Computed values

At the SOGGA11 level, rhombohedral SnC14Si (space group R3m) shows a DOS within ~0.4 eV of EF of 0.085 states/eV per atom.